Computed values

Crystal, Symmetry, System, Method, Remark, Result
BaAl2, #227, -, PET-OMat-S (machine-learned potential), without LO-TO splitting, ω_max(Γ) 205 1/cm
K4NiBi2, #20, -, GGA-PBE, -, mean atomic volume 39.6 Å³ per atom
Ta2Ir3Cu3, #115, at 15 GPa, GGA-PBEsol, -, a-axis lattice constant 3.709 Å; lattice constant c 7.691 Å; theoretical density 17.72 g/cm3; average nearest-neighbor distance 2.616 Å; mean bond length between the Ta site and its 12 nearest neighbours 2.655 Å
PbPtAs2, #160, at 4 GPa, GGA-PBEsol, -, mean atomic volume 24.7 Å³ per atom
ordered AlSe0.5S0.5, -, "nanosheet, +3% biaxial strain in its plane", GGA-PBEsol, doubtful, orientationally averaged effective hole mass (harmonic average) 2.674 m_0
rock-salt TaC, Fm-3m, -, GGA-PBEsol, without LO-TO splitting, ω_max(Γ) 565 1/cm
CoRuCu, I4mm, -, MACE-MPA-0 (machine-learned potential), -, G_Hill 85.79 GPa; E_VRH 222.8 GPa; C11 299.7 GPa; C12 112.3 GPa; C13 146.6 GPa; C33 248.5 GPa
AgSb2, #14, -, GGA-PBEsol, -, mean atomic volume 28.7 Å³ per atom
GaAlO3, I4/mcm, -, GGA-PBE, -, orientationally averaged effective hole mass (harmonic average) 1.269 m_0
cadmium selenate, #216, at 1.5 GPa, r²SCAN+rVV10, -, calculated Eg^dir 3.219 eV
Mg3Hf2O7, Cmc21, +1.5% biaxial strain in the (001) plane, LAK, -, orientationally averaged effective hole mass (harmonic average) 1.005 m_0
Ti2HfCN2, #139, -4.5% uniaxial strain along [001], GGA-PBEsol, -, mean atomic volume 10.1 Å³ per atom
MgAl, #10, -0.5% uniaxial strain along [001], GGA-PBEsol, -, a-axis lattice constant 5.130 Å; unit-cell parameter b 2.979 Å; lattice constant c 7.648 Å; theoretical density 2.213 g/cm3; average nearest-neighbor distance 2.895 Å; shortest Mg–neighbor distance in the first coordination shell 2.903 Å
CaPbZrHfO6, #82, on the lattice of SrPbZrHfO6, HSE06@PBE, -, calculated band-gap energy 4.70 eV
Y3AlO6, #8, +2.4% biaxial strain in the (001) plane, GGA-PBEsol, -, d_max from Y to its first coordination shell 2.806 Å; strain perpendicular to the (001) plane -1.637 %
TiSiC2, #6, -, HSEsol, -, calculated band-gap energy 1.97 eV
In5N2Sb3, #160, -, PET-OMat-S (machine-learned potential), -, E_form 0.27 eV atom⁻¹
tantalum ditelluride, #205, -, r²SCAN+rVV10, doubtful: it includes the strain energy of another functional's geometry, E_form 0.01 eV atom⁻¹
SnPtS4, #74, +3% shear strain between [100] and [010], GGA-PBE, -, orientationally averaged effective hole mass (harmonic average) 0.693 m_0
Sr2NbHfO6, #123, at 8 GPa, r²SCAN, -, electronic DOS in a window of about ±0.2 eV centered on the Fermi energy 0.225 states/eV per atom
MgZnSi2N4, #7, -, HSE06@PBE, -, calculated band-gap energy 5.01 eV
RuRhAl2, #123, -, GGA-PBEsol, -, C13 140.8 GPa; C33 371.7 GPa; C44 124.0 GPa; νH 0.266; polycrystalline longitudinal sound velocity 6.806 km s⁻¹; polycrystalline transverse sound velocity 3.845 km s⁻¹
ordered In0.5Ga0.5N, #8, -1.5% biaxial strain in the (010) plane, GGA-PBEsol, -, orientationally averaged effective hole mass (harmonic average) 0.203 m_0; energy relative to the unstrained structure 5.690 meV/atom; average of the two in-plane principal stresses (tension taken as positive) -4.426 GPa
Hf2CoNi2Si4, #44, -, PET-OMat-S (machine-learned potential), -, lowest zone-center optical phonon frequency (negative if imaginary) 40.17 1/cm
Hf2MoMnAl2, #38, -, PET-OMat-S (machine-learned potential), -, B0 138 GPa
SrCo4BiO7, #36, -, PBE+U, -, mean atomic volume 14.3 Å³ per atom
SnCO4, #9, -, HSE06@PBE, -, calculated band-gap energy 3.32 eV
iron digermanide, #69, +4.5% shear strain between [100] and [001], GGA-PBE, doubtful, energy relative to the unstrained structure 5.449 meV/atom
NbMoAl4, #22, -, SevenNet-l3i5 (machine-learned potential), -, lowest zone-center optical phonon frequency (negative if imaginary) -34.48 1/cm
Hf5NbC6, C2/m, -, TPSS, -, electronic DOS in a window of about ±0.4 eV centered on the Fermi energy 0.183 states/eV per atom
NbAg, #123, "+3% biaxial strain in the (001) plane, other dimensions held", LAK, -, electronic DOS in a window of about ±0.2 eV centered on the Fermi energy 1.004 states/eV per atom; mean carrier speed at the Fermi energy 5.015 10⁵ m/s
LaYSc2O6, #6, -, GGA-PBE, -, E_form -3.43 eV atom⁻¹